Calculated properties

| formula | case | method | remark | E(+1/0) − E_V in terms of the 4H-SiC valence band edge [eV] |
|---|---|---|---|---|
| Al on Si's site near the interface of SiO2 on the polar faces of 4H-SiC | 1.4 Å into the 4H-SiC from interface 2, the C face, (000-1), of 4H-SiC against SiO2, at a site bonded to 4 C | TASK | one site in one model; one charge is only metastable; includes a wider rearrangement of the stack; the same calculation in HSE06 missed its lab check | -1.38 |